r2SCAN ΔSCF on r2SCAN+rVV10 geometries gives a Si atom (in C2H8NSi; bonded to 2 H and N, and to O of the surface) of reacted SiH3(NMe2) (split into C2H8NSi (on O) and H (on Si)) on dehydrated amorphous SiO2 with strained, exposed Si sites and 1.4 free OH/nm² (coverage 0.69 per nm²) (remark: not checked against measurements; one small patch, and a learned potential made the glass; the surface is metastable, as it has a lower form; other products may be lower) a core-level Si 2p3/2 binding-energy shift (relative to Si bonded to 3 H and N in gaseous SiH3(NMe2)) of 0.59 eV, an initial-state part of the Si 2p3/2 shift (relative to Si bonded to 3 H and N in gaseous SiH3(NMe2)) of 1.37 eV and a final-state (screening) part of the Si 2p3/2 shift (relative to Si bonded to 3 H and N in gaseous SiH3(NMe2)) of -0.78 eV.
PBEsol ΔSCF on r2SCAN+rVV10 geometries gives a Si atom (in F3Si; bonded to 3 F, and to O of the surface) of reacted SiF4 (split into F3Si (on Hf and O) and F (on Hf)) on bare (001) surface of monoclinic HfO2 (coverage 0.95 per nm²) (remark: not checked against measurements; the surface is metastable, as it has a lower form; other products may be lower) a Si 2p3/2 core-level shift with respect to Si bound to 4 F atoms in gaseous SiF4 of -1.56 eV.